Computed values

Task: estimate the r2SCAN meta-GGA result for the (110) B19 TiPt surface (7.1 Å thick).
Answer: electronic DOS in a window of about ±0.2 eV centered on the Fermi energy 0.805 states/eV per atom

Q: What does r2SCAN meta-GGA give for the (100) Co5NiAl6 surface (P2/m) (12.0 Å thick)?
A: The electronic DOS in a window of about ±0.2 eV centered on the Fermi energy is 0.473 states/eV per atom.

Q: What does v2-sregTM give for a slab cut parallel to the (110) plane of CaNbRh2 (thickness ≈ 9 Å, indices referred to the ordered cell)?
A: The electronic DOS in a window of about ±0.2 eV centered on the Fermi energy is 0.811 states/eV per atom.

Q: What does r2SCAN meta-GGA give for the (101) NiGe4 surface (P4/nbm) (5.7 Å thick)?
A: The electronic DOS in a window of about ±0.2 eV centered on the Fermi energy is 0.409 states/eV per atom.

Q: What does r2SCAN meta-GGA give for the (110) surface of CaZn2Al2 (P4/nmm) (6.2 Å film) (remark: doubtful)?
A: The electronic DOS in a window of about ±0.2 eV centered on the Fermi energy is 0.487 states/eV per atom.

Q: What does r2SCAN meta-GGA give for Pd2AuSi4 (R-3m)?
A: The electronic DOS in a window of about ±0.2 eV centered on the Fermi energy is 0.278 states/eV per atom.

Task: estimate the r²SCAN+D3(BJ) result for ScHfTe4 (P2/m).
Answer: electronic DOS in a window of about ±0.2 eV centered on the Fermi energy 0.350 states/eV per atom

Task: estimate the r²SCAN+rVV10 result for the (100) ordered Ta0.5Nb1.5C surface (Pmn2_1) (9.2 Å thick).
Answer: electronic DOS in a window of about ±0.2 eV centered on the Fermi energy 0.527 states/eV per atom

Task: estimate the DFT (PBEsol) result for LaNi2In (P6_3/mmc).
Answer: electronic DOS in a window of about ±0.2 eV centered on the Fermi energy 0.676 states/eV per atom, modulus of rigidity (Hill average) 32.44 GPa, VRH-averaged elastic modulus E 84.91 GPa, single-crystal elastic constant C11 141.1 GPa, single-crystal elastic constant C12 79.80 GPa and single-crystal elastic constant C13 41.81 GPa

Q: What does DFT (PBEsol) give for La2AgCu (Pmc2_1)?
A: The electronic DOS in a window of about ±0.2 eV centered on the Fermi energy is 0.793 states/eV per atom.

Q: What does DFT (PBEsol) give for PtAg3 (Pm-3m)?
A: The electronic DOS in a window of about ±0.2 eV centered on the Fermi energy is 0.343 states/eV per atom and the average v_F is 8.386 10⁵ m/s.

Task: estimate the DFT (PBEsol) result for a (100) film of Ca2CuFeO3S (about 8 Å thick, with Co for the outermost Fe) (remark: doubtful).
Answer: electronic DOS in a window of about ±0.2 eV centered on the Fermi energy 0.363 states/eV per atom

Task: estimate the r²SCAN+rVV10 result for ZrCuGa (F-43m).
Answer: electronic DOS in a window of about ±0.2 eV centered on the Fermi energy 0.070 states/eV per atom

Task: estimate the HSE06 hybrid DFT result for a slab cut parallel to the (11-20) plane of V2AlC (~7 Å thick, indexed on the ordered crystal's axes, outermost Al replaced by Si).
Answer: electronic DOS in a window of about ±0.2 eV centered on the Fermi energy 0.319 states/eV per atom

Task: estimate the DFT (PBEsol) result for the (110) TaNbMoCr surface (F-43m) (8.9 Å thick).
Answer: electronic DOS in a window of about ±0.2 eV centered on the Fermi energy 1.049 states/eV per atom

Task: estimate the DFT (PBEsol) result for the (001) surface of Mo4AlS8 (I-4m2) (14.5 Å film).
Answer: electronic DOS in a window of about ±0.2 eV centered on the Fermi energy 0.570 states/eV per atom, DOS spin polarization near E_F -0.88 % and maximum site-projected spin moment 0.022 μ_B

Q: What does DFT (PBEsol) give for the (100) La2Rh2Pd surface (P4/mbm) (3.7 Å thick)?
A: The electronic DOS in a window of about ±0.2 eV centered on the Fermi energy is 0.558 states/eV per atom.

Task: estimate the r²SCAN+SOC result for the (110) ordered Hf0.8Zr0.2C surface (I4/mmm) (6.9 Å thick).
Answer: electronic DOS in a window of about ±0.2 eV centered on the Fermi energy 0.139 states/eV per atom

Task: estimate the HSE06 hybrid DFT result for the (110) surface of TiV2Mo (F-43m) (4.3 Å film).
Answer: electronic DOS in a window of about ±0.2 eV centered on the Fermi energy 1.109 states/eV per atom

Task: estimate the r2SCAN meta-GGA result for MgRhSi2 (Cmcm).
Answer: electronic DOS in a window of about ±0.2 eV centered on the Fermi energy 0.273 states/eV per atom

Q: What does HISS give for the (001) Y2RhAl4Ge2 surface (I4/mmm) (9.8 Å thick)?
A: The electronic DOS in a window of about ±0.2 eV centered on the Fermi energy is 0.514 states/eV per atom.

Q: What does DFT-LDA give for Sc2HfCu (P4/mmm)?
A: The electronic DOS in a window of about ±0.2 eV centered on the Fermi energy is 1.105 states/eV per atom and the average v_F is 2.691 10⁵ m/s.

Task: estimate the HSE06 hybrid DFT result for the (100) CaPdAlSi2 surface (I-4m2) (4.1 Å thick).
Answer: electronic DOS in a window of about ±0.2 eV centered on the Fermi energy 0.170 states/eV per atom

Q: What does vdW-DF-C09 give for the (101) surface of Cr2Rh3Zn (P4/mmm) (5.7 Å film)?
A: The electronic DOS in a window of about ±0.2 eV centered on the Fermi energy is 1.324 states/eV per atom, the DOS spin polarization near E_F is 53.58 % and the maximum site-projected spin moment is 3.605 μ_B.